DFT results

W in Im-3m was studied in DFT (PBE), where its compression modulus equals 304 GPa. Experimentally, it has a bulk modulus of 311 GPa (bcc, single crystal, 300 K, adiabatic). ZrNb in Cmmm was studied in DFT (PBEsol), where its compression modulus equals 130 GPa. RuFe in Pm-3m was studied in DFT-LDA, where its compression modulus equals 278 GPa. CdCu5O6 in Cm was studied in MACE-MPA-0 (machine-learned potential), where its compression modulus equals 99 GPa. Na2SiMoO6 in R-3 was studied in PET-OMAD-S (machine-learned potential), where its compression modulus equals 183 GPa. HfZr3N4 in Cmmm was studied in PET-OMat-S (machine-learned potential), where its compression modulus equals 240 GPa. Within MACE-MPA-0 (machine-learned potential), orthorhombic O$_6$Sr$_2$TiZr in Amm2, no. 38 (input structure: Amm2 (No. 38)) is found to have a compression modulus of 123 GPa. Within PET-MAD-S 1.6 (machine-learned potential), rhombohedral C$_2$InV in R3m, no. 160 is found to have a compression modulus of 145 GPa.